Computed values

DFT-PBE gives a (110)-oriented ScVSi4 surface in F222, no. 22 (8.3 Å film) (remark: doubtful: it includes the strain energy of another functional's geometry) a γ_surf of 1.80 J/m².
PET-MAD-S 1.6 (machine-learned potential) gives a (110)-oriented ordered Ga0.5Al0.5N surface in P4/mmm, no. 123 (8.3 Å film) a γ_surf of 1.27 J/m².
DFT-PBE predicts that a (010)-oriented PdNiSi2 surface in Pmn2_1, no. 31 (10.7 Å film) (remark: doubtful: it includes the strain energy of another functional's geometry) has a γ_surf of 1.58 J/m².
PET-OMAD-S (machine-learned potential) gives the (001) surface of rock-salt SrS in Fm-3m (12.1 Å film) a γ_surf of 0.42 J/m².
DFT-PBE predicts that a (0001)-oriented Pt2Al3 surface in P-3m1, no. 164 (5.2 Å film) has a γ_surf of 1.38 J/m².
PET-OMat-S (machine-learned potential) gives the (100) surface of CsCuO in Cmcm (5.9 Å film) a γ_surf of 0.18 J/m².
MEAM (force field) gives a (110)-oriented B2 AlPd surface (10.8 Å film) a γ_surf of 1.47 J/m².
DFT-r2SCAN predicts that a (110)-oriented MgLiBi surface in F-43m, no. 216 (6.9 Å film) (remark: doubtful: the reference from which the result counts may be unsound) has a γ_surf of 0.39 J/m².
DFT-r2SCAN gives the (110) surface plane of vacancy-ordered double perovskite cesium hexachlorotungstate(IV) in Fm-3m, no. 225 (10.7 Å film) a γ_surf of 0.13 J/m².
DFT-PBEsol predicts that a (10-10)-oriented α-tantalum hemicarbide surface in P-3m1, no. 164 (8.0 Å film) has a γ_surf of 3.93 J/m².
DFT-PBEsol predicts that a (010)-oriented InGaAlP3 surface in Imm2, no. 44 (4.0 Å film) has a γ_surf of 0.69 J/m².
SevenNet-0 (machine-learned potential) predicts that a (11-20)-oriented Li2TaNbO6 surface in R-3, no. 148 (7.7 Å film) has a γ_surf of 0.97 J/m².
PBE+D3 gives a (101)-oriented defect stannite zinc indium selenide surface (10.2 Å film) (remark: doubtful: it includes the strain energy of another functional's geometry) a γ_surf of 0.61 J/m².
DFT-PBE gives a (110)-oriented niobium phosphide surface in I4_1md, no. 109 (3.5 Å film) (remark: doubtful: it includes the strain energy of another functional's geometry) a γ_surf of 2.13 J/m².
MEAM (force field) gives a (11-20)-oriented Co2Pd surface in P-3m1, no. 164 (5.3 Å film) a γ_surf of 2.07 J/m².
DFT (LDA) gives the (100) surface of W2MoSi6 in C2/m (15.6 Å film) (remark: doubtful: it includes the strain energy of another functional's geometry) a γ_surf of 2.77 J/m².